DFT results

| Compound | Symmetry | System | Theory | Surface energy [J m-2] |
|---|---|---|---|---|
| (100)-oriented Ag3In surface | Pmmn, No. 59 | slab thickness = 9.4 Å | PBEsol | 0.88 |